DFT results

crystal; case; functional; remark; E_vac − E_VBM [eV]
BiSbSe3; ultrathin sheet, +2.4% biaxial strain in its plane; DFT-PBE; -; 5.85
Sb2SeTe2; sheet; PBE+D3(BJ); doubtful; 4.89
MoWTe4; ultrathin sheet, +2.4% biaxial strain in its plane; HSE06@PBE; -; 4.99
WMoSe4; sheet; DFT-PBE; -; 5.21
GaSe; sheet, -1% biaxial strain in its plane; DFT (LDA); -; 6.09
WS2; sheet, +3% biaxial strain in its plane; revPBE; -; 5.33
PbO; ultrathin sheet, +2% uniaxial strain along a shortest lattice vector; rev-vdW-DF2; -; 4.78
GeS; ultrathin sheet; DFT-HSE06; -; 5.47
CoCdBr4; ultrathin sheet, +2% biaxial strain in its plane; DFT-PBEsol; -; 6.16
Hg3AsSe4I; ultrathin sheet; HSE06@PBE; doubtful; 6.22
As; ultrathin sheet; DFT (LDA); -; 5.14
NbOBrI; sheet; DFT-PBEsol; -; 5.52
PdTe2; ultrathin sheet; DFT-PBEsol; -; 5.19
MnBi2Te4; sheet, +2% biaxial strain in its plane; RPBE; -; 4.85
In4SSe2Te3; ultrathin sheet, on the lattice of Sb4SSe2Te3; DFT-PBE; doubtful; 4.26
HfTe2I2; ultrathin sheet; DFT (LDA); -; 5.51
HfSSe; ultrathin sheet; HSE06@PBE; -; 6.08
MoSSe; ultrathin sheet, +3% biaxial strain in its plane; WC; doubtful; 5.19
HfSe2; ultrathin sheet, +4% biaxial strain in its plane; DFT-PBE; -; 5.89
WTeSe; ultrathin sheet; DFT-PBEsol; -; 4.87
CaH4ZnO4; ultrathin sheet; DFT-PBE; -; 4.36
Pb3CdO4; ultrathin sheet; rev-vdW-DF2; -; 4.21
HfS2; ultrathin sheet; rev-vdW-DF2; -; 6.59
BiNaCl4; ultrathin sheet; DFT-PBEsol; -; 7.49